DD-PBE0 on HSE06 geometries predicts that Ge on the Ga site adjacent to Fe on the Ga site in alpha-GaN (charge 0, spin 2, about C1 symmetry) has a net spin on all the Fe atoms of 3.60 electrons, a net spin on all the Ga atoms of 0.08 electrons, a net spin on all the Ge atoms of 0.01 electrons and a net spin on all the N atoms of 0.32 electrons.